First-principles data

Sn$_2$GeSi in I$\bar{4}$2d, point defect Zn$_{i}$ by r2SCAN -> volume change on inserting one Zn atom 19.1 Å^3, total magnetic moment of the cell with one extra Zn atom relative to the pristine cell 0.00 Bohr magnetons
Cu7Ge in Fm-3m, interstitial Zn by r2SCAN (remark: with one Cu atom pushed out of its site) -> volume change on inserting one Zn atom 24.9 Å^3
In7AlP8 in F-43m, interstitial Zn by r2SCAN+rVV10 -> volume change on inserting one Zn atom 22.3 Å^3, total magnetic moment of the cell with one extra Zn atom relative to the pristine cell 0.00 Bohr magnetons